{"formula": "Hf4Zr2CoBi2", "sg": "Amm2", "xc": "r2SCAN+rVV10", "volume per atom [A^3/atom]": 21.3}
{"formula": "HfSn2Se6", "sg": "P-31m", "case": "nanosheet, layer count 2", "xc": "HSE06+D3", "conduction band minimum below the vacuum level [eV]": 5.57}
{"formula": "Nb3Pd2", "sg": "I4/mmm", "xc": "r2SCAN+SOC", "remark": "doubtful: it includes the strain energy of another functional's geometry", "E_f [eV atom⁻¹]": -0.26}
{"formula": "Ba2MnO3", "sg": "C2/c", "case": "N substituting for O (site 2 of 4), 1 in 12", "xc": "r²SCAN", "remark": "not the ground state", "total spin moment per cell [μB]": 19, "largest atomic spin magnetic moment [μB]": 4.001}